Computed values

substrate-free ZrO2 film 8 cation layers thick, cut parallel to the (112) plane of the tetragonal P42/nmc crystal, indexed in a 3.6 × 3.6 × 5.2 Å basis, double-sided HF adsorption, 3 per side per 37 Å² cell by PBEsol on r2SCAN+rVV10 geometries (remark: not checked against measurements; it may have no barrier to the lower form; only metastable) => surface energy (mean of both faces, relative to the crystal and free HF at 0 K) -0.96 J/m², energy relative to the bulk monoclinic (P21/c) phase and free HF at 0 K -199.0 meV per cation, energy change from the bare film (per HF taken up, negative if favorable) -1.964 eV